AlZn3 in P-1, triclinic by DFT-PBEsol -> DOS within ~0.4 eV of EF 0.286 states/eV per atom
Ni2Co in Fmmm, orthorhombic by DFT (LDA) -> DOS within ~0.4 eV of EF 1.300 states/eV per atom, electron spin polarization in an energy window around EF -58.32 %, maximum local spin moment 1.617 μ_B
Co4PdPt in F-43m, cubic by AM05 -> DOS within ~0.4 eV of EF 1.352 states/eV per atom, electron spin polarization in an energy window around EF -78.90 %, maximum local spin moment 1.782 μ_B
Sc3Y5O4 in C2, monoclinic by DFT-PBEsol -> DOS within ~0.4 eV of EF 0.722 states/eV per atom, polycrystalline shear modulus in the Voigt-Reuss-Hill approximation 55.80 GPa, Young's modulus (Voigt–Reuss–Hill average) 140.6 GPa, ω_max(Γ) of the simulation cell 454.7 cm^-1, excess enthalpy over a mechanical mixture of I41/amd Sc2O and I41/amd Y2O 44.96 meV per atom, isotropic Poisson ratio (VRH) 0.260
V5NbN3 in Cm, monoclinic by r2SCAN+rVV10 -> DOS within ~0.4 eV of EF 0.568 states/eV per atom
PbGe9Si2 in P3m1, trigonal by DFT (LDA) -> DOS within ~0.4 eV of EF 0.154 states/eV per atom
Mo3Ta in Immm, orthorhombic by DFT-PBEsol -> DOS within ~0.4 eV of EF 0.517 states/eV per atom, ω_max(Γ) of the simulation cell 261.0 cm^-1
Ga3Y6In2Si in I4mm, tetragonal by hybrid DFT (HSE06) -> DOS within ~0.4 eV of EF 0.540 states/eV per atom
Zn2Ti3ZrN2 in Pm, monoclinic by r2SCAN+rVV10 -> DOS within ~0.4 eV of EF 0.499 states/eV per atom, excess enthalpy over a mechanical mixture of R-3m Ti2ZnN and R-3m Zr2ZnN 21.21 meV per atom
Sn2Ag2Ba in Fmmm, orthorhombic by DFT-PBEsol -> DOS within ~0.4 eV of EF 0.388 states/eV per atom
In2Sb in P63/mmc, hexagonal by TM -> DOS within ~0.4 eV of EF 0.364 states/eV per atom
rock-salt titanium carbide by r2SCAN-L -> DOS within ~0.4 eV of EF 0.149 states/eV per atom
SnGe5P6 in Cm, monoclinic, 6 GPa by rVV10 -> DOS within ~0.4 eV of EF 0.108 states/eV per atom
Rh2Cd3AuZn6 in I4mm by r2SCAN+SOC -> DOS within ~0.4 eV of EF 0.294 states/eV per atom
NbZrGe in I4/mmm, tetragonal by HLE17 -> DOS within ~0.4 eV of EF 0.595 states/eV per atom
Ag6Mg4SrBa in P6/mmm, hexagonal by hybrid DFT (HSE06) -> DOS within ~0.4 eV of EF 0.401 states/eV per atom